First-principles data

Mg$_{2}$In (space group Pmmn) | DFT-r2SCAN | ΔH$_{f}$ -0.12 eV/atom
CsTl$_{2}$Cu$_{2}$F$_{7}$ (space group Immm) | DFT-r2SCAN | hole effective mass along the b axis 0.92 mₑ | m$_{h}$* (∥ a) 2.6 mₑ